Calculated properties

According to r2SCAN meta-GGA, an O atom (bonded to 3 In and 1 Ga; 3.81 Å from the defect) at interstitial H (charge +1; as a hydroxyl; nearest metals In at 2.6 Å, In at 2.6 Å, In at 2.7 Å, Ga at 2.8 Å and Ga at 2.9 Å) in a-InGaZnO (In:Ga:Zn = 3:1:2) (remark: such values missed their lab check; a learned potential made the glass) has a quadrupole coupling C_Q of ¹⁷O of -3.40 MHz and a field-gradient asymmetry η of 0.22.
At the r2SCAN meta-GGA level, an O atom (bonded to 1 Ga and 2 Zn at 1.88 to 1.99 Å) in amorphous Ga-Zn oxide (Ga:Zn = 1:2) (defect-free, quenched sample 2) (remark: such values missed their lab check; a learned potential made the glass) shows a quadrupole coupling C_Q of ¹⁷O of 5.01 MHz and a field-gradient asymmetry η of 0.78.